- diaspore (AlO(OH)) [Pnma]: DD-r2SCANH excess of the least direct gap over the band gap by DD-r2SCANH 0.00 eV
- Hg2ScAlF6 [Fm-3m]: DD-r2SCANH with spin-orbit coupling excess of the least direct gap over the band gap by DD-r2SCANH 0.10 eV
- CuAuI2 [Cmme]: DD-r2SCANH with spin-orbit coupling excess of the least direct gap over the band gap by DD-r2SCANH 0.61 eV
- Cu2 S4 Si1 Sr1 [I-42m]: DD-r2SCANH with spin-orbit coupling excess of the least direct gap over the band gap by DD-r2SCANH 0.00 eV
- O8 P3 Rb1 [P1]: DD-r2SCANH with spin-orbit coupling excess of the least direct gap over the band gap by DD-r2SCANH 0.09 eV
- BiSBr [Pnma]: DD-r2SCANH with spin-orbit coupling excess of the least direct gap over the band gap by DD-r2SCANH 0.05 eV
- H1 I2 La1 [P6_3/mmc]: DD-r2SCANH with spin-orbit coupling excess of the least direct gap over the band gap by DD-r2SCANH 0.06 eV
- RbAlSe2 [C2/c]: DD-r2SCANH with spin-orbit coupling excess of the least direct gap over the band gap by DD-r2SCANH 0.05 eV
- potassium tetrathioantimonate [I-43m]: DD-r2SCANH with spin-orbit coupling excess of the least direct gap over the band gap by DD-r2SCANH 0.14 eV
- chalcopyrite CuGaSe2 [I-42d]: DD-r2SCANH with spin-orbit coupling excess of the least direct gap over the band gap by DD-r2SCANH 0.00 eV
- diantimony pentoxide [C2/c]: DD-r2SCANH with spin-orbit coupling excess of the least direct gap over the band gap by DD-r2SCANH 0.03 eV
- Al2 F2 O8 Si3 [Cm]: DD-r2SCANH excess of the least direct gap over the band gap by DD-r2SCANH 0.02 eV